trigonal Mg2ZnAs2 [P3m1] by DFT-HSE06 → net magnetic moment 0.0 μB per atom
BaCaTi2O6 [Amm2] by r²SCAN+rVV10 → net magnetic moment 0.0 μB per atom
Heusler Ir2MnGa by DFT-r2SCAN → net magnetic moment 0.0 μB per atom
Li2Pt3Si [R-3m] by DFT-r2SCAN → net magnetic moment 0.0 μB per atom
c-hafnium(IV) nitride by DFT-r2SCAN → net magnetic moment 0.0 μB per atom
Cu7Zn5 [P-1] by DFT-r2SCAN → net magnetic moment 0.0 μB per atom
orthorhombic lithium thioantimonate [Pmn21] by DFT-r2SCAN → net magnetic moment 0.0 μB per atom
monoclinic Mg4Mo2O9 [C2/c] by r²SCAN+rVV10 → net magnetic moment 0.1 μB per atom
tetragonal Th2Au3 [P4/mbm] by DFT-r2SCAN → net magnetic moment 0.0 μB per atom
tetragonal Ba2HfTiO6 [P4mm] by r²SCAN+rVV10 → net magnetic moment 0.0 μB per atom
InAl31N32 [P-43m] by DFT-r2SCAN → net magnetic moment 0.0 μB per atom
Ca3Pt2Zn [Pnma] by DFT-r2SCAN → net magnetic moment 0.0 μB per atom
tetragonal CaNi4P3 [P4/mmm] by r²SCAN+rVV10 → net magnetic moment 0.0 μB per atom
tetragonal Hf5MnZn4 [P4/mmm] by DFT-r2SCAN → net magnetic moment 0.0 μB per atom
tetragonal Ti15GeO32 [P-4m2] by r²SCANh → net magnetic moment 0.0 μB per atom
rhombohedral La15Cu16AlO48 [R3] by r²SCAN+U → net magnetic moment 0.0 μB per atom
AlMoO4 [Cmmm] by DFT-r2SCAN → net magnetic moment 0.0 μB per atom
Tb5HgSe4 [I4/m] by r²SCAN+rVV10 (remark: 4f moments left out) → net magnetic moment 0.0 μB per atom
tetragonal Zn2GeSe4 [I-42m] by DFT-HSE06 → net magnetic moment 0.0 μB per atom
tetragonal Li3Ce4O4S4 [I-42m] by DFT-r2SCAN (remark: the magnetic order is undecided) → net magnetic moment 0.0 μB per atom
monoclinic Ba3SbP [P21/c] by r²SCAN+rVV10 → net magnetic moment 0.0 μB per atom
perovskite ytterbium ferrite by DFT-r2SCAN (remark: the magnetic order is undecided) → net magnetic moment 0.0 μB per atom [observed: saturation moment per atom = 0.009 μB (orthoferrite, in a saturating field, weak ferromagnetic moment of canted antiferromagnet)]
orthorhombic Y2GaTe [Cmcm] by DFT-r2SCAN → net magnetic moment 0.0 μB per atom
cubic MnIr7 [Fm-3m] by r²SCAN+rVV10 → net magnetic moment 0.0 μB per atom
rhombohedral ordered W0.125Mo0.875 [R-3m] by DFT-r2SCAN → net magnetic moment 0.0 μB per atom
PbSn3 [P-4m2] by DFT-r2SCAN → net magnetic moment 0.0 μB per atom
tetragonal Rb2HgO2 [I4/mmm] by r²SCAN+rVV10 → net magnetic moment 0.0 μB per atom
β-cesium antimony chloride by r²SCAN+rVV10 → net magnetic moment 0.0 μB per atom
monoclinic Mg16In7SbP8N32 [Cm] by r²SCANh → net magnetic moment 0.0 μB per atom
tetragonal Ti3Re2Au [P4/mmm] by DFT-r2SCAN → net magnetic moment 0.0 μB per atom
Mg32MoPt16Sn15 [P1] by DFT-r2SCAN → net magnetic moment 0.0 μB per atom
monoclinic Sr2GaIrO6 [C2/m] by DFT-r2SCAN (remark: the magnetic order is undecided) → net magnetic moment 0.2 μB per atom